DFT (LDA) gives the (11-20) surface of Cd2SeTe (space group P3m1) (4.5 Å film) a calculated smallest direct gap of 2.277 eV.
DFT (LDA) gives the (0001) facet of BaPb3 intermetallic (space group R-3m, No. 166) (t_film = 22.6 Å) a work function of 3.4 eV.
AM05 predicts that a neutral vacancy on the Ni sublattice (16-fold site) in AuBe5-type Ni5Zr (24-atom host supercell) has a net spin moment of the cell of 0.765 μB and a largest spin moment on one atom of 0.142 μB.
DFT-PBEsol gives a Bi substitutional on Sb in Ag3Pb3AuSb (silver lead gold antimonide) (space group Pmm2, No. 25) (substitution level 1/4) a lattice constant a of 4.511 Å, a lattice constant b of 9.166 Å, a lattice constant c of 4.578 Å, a mean distance from the doped site to its 12 nearest neighbours of 3.521 Å and a change in volume per atom of 0.231 %.
DFT-PBEsol predicts that an As substitutional on Se (site 2 of 2) in Cd3S2Se (space group P3m1, No. 156) (substitution level 1/6) has a lattice constant a of 4.170 Å, a lattice constant c of 20.62 Å, a mean distance from the doped site to its 4 nearest neighbours of 2.578 Å and a change in volume per atom of -0.140 %.
DFT-r2SCAN predicts that the (100) facet of Li2AuNiO4 (lithium gold nickel oxide) (space group I-4m2, No. 119) (t_film = 8.6 Å) (remark: doubtful) has a density of states within about 0.2 eV of the Fermi level of 0.269 states/eV per atom.
DFT-PBEsol predicts that omega-titanium(11-20) surface (t_film = 9.0 Å) has a surface energy of 2.2 J/m². As measured, Ti (phase not stated) has a mean surface energy of 1.69 J/m² (at melting point).
PET-OMAD-S (machine-learned potential) predicts that a neutral C antisite on the Si site (site 2 of 3) in moissanite-6H (silicon carbide) (48-atom cell, C-rich growth conditions) has a formation energy of 3.1 eV.